1. YScPd [P31m], neutral Sc-on-Y antisite, 27-atom supercell, elemental reference states: OFR2 (remark: doubtful: it includes the strain energy of another functional's geometry) formation energy 0.23 eV
2. TiTaRu2 [Cmmm], vanadium dopant on a Ti site (site 2 of 2), substitution level 1/6: DFT (r2SCAN) lattice constant a 6.401 Å, lattice constant b 18.32 Å, lattice constant c 3.059 Å, mean distance from the doped site to its 8 nearest neighbours 2.612 Å, change in volume per atom -0.653 %
3. TaMoSe3Te [Pmm2], neutral Te-site vacancy, 24-atom supercell, elemental reference states: hybrid DFT (HSE06) (remark: doubtful: it includes the strain energy of another functional's geometry) formation energy 2.12 eV
4. CoRuP2 [P21/m]: hybrid DFT (HSE06) (remark: doubtful: it includes the strain energy of another functional's geometry) formation energy -0.58 eV per atom
5. BaInP [P4/nmm], neutral In-on-Ba antisite, 24 atoms/cell: AM05 (remark: doubtful: the average over energy may be far from the value at the Fermi level itself, and can even change the other way) density of states within about 0.4 eV of the Fermi level 0.313 states/eV per atom
6. L10 VIr [P4/mmm], Co dopant on a vanadium site, substitution level 1/16: DFT-PBEsol density of states within about 0.4 eV of the Fermi level 1.025 states/eV per atom, spin polarisation near the Fermi level 0.90 %, net spin moment of the cell 1.557 μB, largest spin moment on one atom 0.575 μB
7. TiAu9 [C2/m], In dopant on an Au site (site 2 of 5), substitution level 1/27: hybrid DFT (HSE06) (remark: doubtful: it includes the strain energy of another functional's geometry) substitution energy -0.64 eV
8. Co3GaAl2 (110) [P4/mmm], 4.0 Å thick layer: PBEsol+SOC density of states within about 0.2 eV of the Fermi level 1.469 states/eV per atom, largest spin moment on one atom 0.715 μB, largest orbital moment on one atom, in size 0.098 μB